Calculated properties

Q: What does optB88-vdW//rev-vdW-DF2 give for NbI₄ in Cmc2₁ (remark: not checked against measurements)?
A: The harmonic enthalpy of formation at 298 K (from solid Nb and I2 gas at 1 bar) is -0.852 eV/atom.

Q: What does r2SCAN-D4//PBE0-D3(BJ) give for the gas-phase reaction Li(OH) → Li + OH (remark: not checked against measurements)?
A: The bond dissociation enthalpy at 298 K is 410.0 kJ/mol.

Q: What does r2SCAN+rVV10 give for tetrakis(dimethylamido)hafnium adsorbed on a full inhibitor layer of bis(dimethylamino)dimethylsilane (bound by SiMe2(NMe2)2 + H* → SiC4H12N* + C2H7N; 0.7 per nm²) on methylated a-SiO₂ representing SiOCH, with surface densities of 2.8 nm⁻² for Si-CH₃ and 1.4 nm⁻² for OH (supercell area of 1.45 nm²) (remark: not checked against measurements; one patch of a glass that a learned potential made; the slab may have a lower form)?
A: The molecular adsorption energy (negative if bound) is -0.82 eV.

Q: What does ωB97M-V//ωB97X-D3(BJ) give for the gas-phase dissociation 4-MeOC6H4NH2⁻ (in loosely held pieces) → C7H7O⁻ (SMILES COc1cc[c]cc1) + NH2 (parent molecule: 4-methoxyaniline) (remark: not checked against measurements; the ion is at best metastable)?
A: The dissociation energy at 0 K is 2.76 eV.